Calculated properties

Ac2H4Te in R-3m
functional: r²SCAN
V_zz at the Ac nucleus: 11.1 ×10²¹ V/m²
η_Q(Ac): 0.00
V_zz at the Te nucleus: 5.70 ×10²¹ V/m²
η_Q(Te): 0.00

NiP2Se6 in C2
functional: r²SCAN+rVV10
V_zz at the Ni nucleus: 2.91 ×10²¹ V/m²
η_Q(Ni): 0.17
size of the Ni NMR quadrupolar coupling C_Q: 11.4 MHz
highest NQR transition frequency for Ni: 5.73 MHz
V_zz at the P nucleus: -0.69 ×10²¹ V/m²
η_Q(P): 0.33

lithium mercury cadmium fluoride (Li2HgCdF6) in Cm
functional: HSE
computed min. direct gap: 4.48 eV
computed E_gap with SO coupling: 4.35 eV
computed SOC-corrected minimum direct gap: 4.41 eV

Rh-Ir compound RhIr2 in P-3m1
functional: r²SCAN
intensity reflection coefficient at 450 nm: 77 %
intensity reflection coefficient at 550 nm: 77 %
intensity reflection coefficient at 633 nm: 77 %
intensity reflection coefficient at 650 nm: 77 %